First-principles data

## AlN (aluminum nitride), interstitial sulfur (Sᵢ) diffusion, q=0
DFT (r2SCAN) results
energy barrier for three-dimensional migration: 1.33 eV

## BAs (boron arsenide) (F4̄3m), interstitial hydrogen (Hᵢ) diffusion, zinc-blende, q=+1
DFT (r2SCAN) results
energy barrier for three-dimensional migration: 0.76 eV

## HfO₂ (hafnium oxide) (Pca2₁), oxygen-vacancy-assisted migration of oxygen-site nitrogen, polar orthorhombic, q=+1
hybrid DFT (HSE06) results
ΔE_m ([0 0 1] direction): 1.30 eV
highest transition state energy for dopant hopping: 1.30 eV

## TiO₂ (titanium dioxide) (P4₂/mnm), titanium-vacancy-assisted migration of titanium-site aluminum, rutile, q=-5
hybrid DFT (HSE06) results
remark: The guest and the vacancy have formal charges of one sign, so they may repel, and be kept together only by the definition
energy barrier for three-dimensional migration: 1.54 eV
highest transition state energy for dopant hopping: 1.54 eV